Task: estimate the HSE06 result for a GdScGe(100) slab (I4/mmm, #139) (4.2-Å-thick slab).
Answer: calculated band-gap energy 0.00 eV

Task: estimate the MN12-SX result for CrAl (Fd-3m, #227).
Answer: calculated widest band gap in the vicinity of the Fermi level 0.270 eV, calculated gap between the highest occupied and lowest unoccupied levels 0.270 eV and highest spin moment of any atom 3.336 Bohr magnetons

Task: estimate the HSE06 result for an α-PbCl2-type MnF2(001) slab (3.4-Å-thick slab) (remark: not the ground state).
Answer: ionisation energy 7.48 eV

Task: estimate the r2SCAN+rVV10 result for a tin-for-gallium substitution (12-fold site) in ScPt2Ga7 (Fmmm, #69) (1 in every 21 substituted).
Answer: energy of substitution 0.47 eV

Task: estimate the HSE06 result for a Cs2K2HgSb2(11-20) slab (R-3m, #166) (6.1-Å-thick slab).
Answer: electron affinity χ 1.47 eV

Q: What does r2SCAN give for a Zr5Ru(110) slab (P4/mmm, #123) (4.6-Å-thick slab)?
A: The average nearest-neighbor distance ⟨dNN⟩ is 2.786 Å, the film thickness t from the outermost nuclear positions is 2.243 Å and the shortest nearest-neighbor distance is 2.606 Å.

Task: estimate the PBEsol result for RbCl2F (P4/mmm).
Answer: formation energy -1.43 eV/atom

Task: estimate the HSE06 result for a slab model of the (11-20) surface of Ba4CaTe5 (t_film ≈ 10 Å, surface ∥ parent {110}_cubic, outermost Ba → Pb).
Answer: electron affinity χ 4.06 eV